Simulation summary

Compound & Space group & Method & Result \\
\hline
C₁₂H₁₆O₃S & P2₁ & r2SCAN+rVV10 & Bader volume averaged over C sites 9.4 Å^3; Bader volume averaged over H sites 6.4 Å^3; Bader volume averaged over O sites 14.8 Å^3; Bader volume averaged over S sites 17.2 Å^3 \\
AuIn₅S₈ & F-43m & r2SCAN meta-GGA & Bader volume averaged over Au sites 26.1 Å^3; Bader volume averaged over In sites 16.1 Å^3; Bader volume averaged over S sites 26.6 Å^3 \\
Ca₂YIn₃ & P4/mmm & r2SCAN meta-GGA & Bader volume averaged over Ca sites 15.5 Å^3; Bader volume averaged over Y sites 18.8 Å^3; Bader volume averaged over In sites 38.7 Å^3 \\
Ba₃MgGeN₄ & Pnna & r2SCAN meta-GGA & Bader volume averaged over Ba sites 25.1 Å^3; Bader volume averaged over Mg sites 5.7 Å^3; Bader volume averaged over Ge sites 9.8 Å^3; Bader volume averaged over N sites 19.0 Å^3 \\
RbPuGeTe₃ & P2₁/m & r2SCAN+rVV10 & Bader volume averaged over Rb sites 29.1 Å^3; Bader volume averaged over Pu sites 23.0 Å^3; Bader volume averaged over Ge sites 22.6 Å^3; Bader volume averaged over Te sites 47.2 Å^3 \\
EuYSi₂O₇ & C2 & r2SCAN meta-GGA & Bader volume averaged over Eu sites 15.9 Å^3; Bader volume averaged over Y sites 13.0 Å^3; Bader volume averaged over Si sites 2.8 Å^3; Bader volume averaged over O sites 16.0 Å^3 \\
Y₃SBr₇ & P3m1 & r2SCAN+rVV10 & Bader volume averaged over Y sites 14.7 Å^3; Bader volume averaged over S sites 35.1 Å^3; Bader volume averaged over Br sites 39.2 Å^3 \\
Sr₃In₂N₄ & C2/c & r2SCAN meta-GGA & Bader volume averaged over Sr sites 17.8 Å^3; Bader volume averaged over In sites 16.2 Å^3; Bader volume averaged over N sites 18.6 Å^3 \\
Ba3MnUS6 & R-3c & r2SCAN+rVV10 & Bader volume averaged over Ba sites 26.1 Å^3; Bader volume averaged over Mn sites 11.3 Å^3; Bader volume averaged over U sites 21.0 Å^3; Bader volume averaged over S sites 29.1 Å^3 \\
C₁₈H₁₆N₂O₂ & P-1 & r2SCAN+rVV10 & Bader volume averaged over C sites 10.7 Å^3; Bader volume averaged over H sites 5.8 Å^3; Bader volume averaged over O sites 15.8 Å^3; Bader volume averaged over N sites 14.2 Å^3 \\
Sr₂Ni₂Zn & C2/c & r2SCAN meta-GGA & Bader volume averaged over Sr sites 20.8 Å^3; Bader volume averaged over Ni sites 24.0 Å^3; Bader volume averaged over Zn sites 22.8 Å^3 \\
SrZnSi₂ & Cmcm & r2SCAN meta-GGA & Bader volume averaged over Sr sites 18.6 Å^3; Bader volume averaged over Zn sites 16.3 Å^3; Bader volume averaged over Si sites 23.7 Å^3 \\
NiSc7I12 & R-3 & r2SCAN+rVV10 & Bader volume averaged over Ni sites 29.9 Å^3; Bader volume averaged over Sc sites 12.4 Å^3; Bader volume averaged over I sites 43.6 Å^3 \\
BaGaGe & P6₃/mmc & r2SCAN meta-GGA & Bader volume averaged over Ba sites 29.1 Å^3; Bader volume averaged over Ga sites 24.5 Å^3; Bader volume averaged over Ge sites 30.0 Å^3 \\
Mg₈Pt₂In & C2/m & r2SCAN meta-GGA & Bader volume averaged over Mg sites 8.9 Å^3; Bader volume averaged over Pt sites 53.8 Å^3; Bader volume averaged over In sites 55.1 Å^3 \\
Ta₃Rh₂Ir & P4/mmm & r2SCAN meta-GGA & Bader volume averaged over Ta sites 13.5 Å^3; Bader volume averaged over Rh sites 17.5 Å^3; Bader volume averaged over Ir sites 18.8 Å^3 \\
Y₂BiPuO₈ & Cmmm & r2SCAN+U & Bader volume averaged over Y sites 12.5 Å^3; Bader volume averaged over Bi sites 13.0 Å^3; Bader volume averaged over Pu sites 15.4 Å^3; Bader volume averaged over O sites 15.1 Å^3 \\
TlBaMnBr₅ & C2/c & r2SCAN+U+rVV10 & Bader volume averaged over Tl sites 35.4 Å^3; Bader volume averaged over Ba sites 28.6 Å^3; Bader volume averaged over Mn sites 15.3 Å^3; Bader volume averaged over Br sites 44.0 Å^3 \\
Hf₄Rh₅In & P4/mmm & r2SCAN meta-GGA & Bader volume averaged over Hf sites 13.1 Å^3; Bader volume averaged over Rh sites 20.5 Å^3; Bader volume averaged over In sites 16.4 Å^3 \\
CsCdScSe₃ & P2₁/m & r2SCAN+rVV10 & Bader volume averaged over Cs sites 37.6 Å^3; Bader volume averaged over Cd sites 19.4 Å^3; Bader volume averaged over Sc sites 11.2 Å^3; Bader volume averaged over Se sites 36.0 Å^3 \\
ordered ScMg₀.₅Zn₁.₅ & P-3m1 & r2SCAN meta-GGA & Bader volume averaged over Sc sites 12.3 Å^3; Bader volume averaged over Mg sites 6.3 Å^3; Bader volume averaged over Zn sites 25.4 Å^3 \\
Ba₂CaAu₃Bi₄ & P-4m2 & r2SCAN+rVV10 & Bader volume averaged over Ba sites 29.4 Å^3; Bader volume averaged over Ca sites 15.1 Å^3; Bader volume averaged over Au sites 30.2 Å^3; Bader volume averaged over Bi sites 34.2 Å^3 \\
Sr3Pd4In2 & C2/m & r2SCAN meta-GGA & Bader volume averaged over Sr sites 20.7 Å^3; Bader volume averaged over Pd sites 27.6 Å^3; Bader volume averaged over In sites 26.9 Å^3 \\
Bi₂(SeO₄)(TeO₃)₂ & C2/c & r2SCAN meta-GGA & Bader volume averaged over Bi sites 18.4 Å^3; Bader volume averaged over Te sites 18.6 Å^3; Bader volume averaged over Se sites 8.4 Å^3; Bader volume averaged over O sites 15.1 Å^3 \\
AcInSe3 & C2/m & r2SCAN+rVV10 & Bader volume averaged over In sites 20.3 Å^3; Bader volume averaged over Ac sites 25.9 Å^3; Bader volume averaged over Se sites 34.1 Å^3 \\
RbRuOsO₆ & Imma & r2SCAN meta-GGA & Bader volume averaged over Rb sites 28.3 Å^3; Bader volume averaged over Ru sites 9.9 Å^3; Bader volume averaged over Os sites 9.7 Å^3; Bader volume averaged over O sites 13.5 Å^3 \\
Sc₈Co₂Ag & Imm2 & r2SCAN meta-GGA & Bader volume averaged over Sc sites 14.1 Å^3; Bader volume averaged over Co sites 36.1 Å^3; Bader volume averaged over Ag sites 37.6 Å^3 \\
Fe₅Co₂ & R-3m & r2SCAN meta-GGA & Bader volume averaged over Fe sites 11.3 Å^3; Bader volume averaged over Co sites 11.9 Å^3 \\
alpha-Cr₅Al₈ & - & r2SCAN meta-GGA & Bader volume averaged over Cr sites 15.1 Å^3; Bader volume averaged over Al sites 14.8 Å^3 \\
SrCa₇Mn₇TiO₂₁ & P1 & r2SCAN+U & Bader volume averaged over Sr sites 16.1 Å^3; Bader volume averaged over Ca sites 11.7 Å^3; Bader volume averaged over Mn sites 8.7 Å^3; Bader volume averaged over Ti sites 8.1 Å^3; Bader volume averaged over O sites 13.2 Å^3 \\
Ba₂Mg₃Sn₄ & C2/m & r2SCAN meta-GGA & Bader volume averaged over Ba sites 30.3 Å^3; Bader volume averaged over Mg sites 8.9 Å^3; Bader volume averaged over Sn sites 47.1 Å^3 \\
Li₂Si₂O₅ & Ccc2 & r2SCAN meta-GGA & Bader volume averaged over Li sites 3.0 Å^3; Bader volume averaged over Si sites 2.8 Å^3; Bader volume averaged over O sites 18.0 Å^3 \\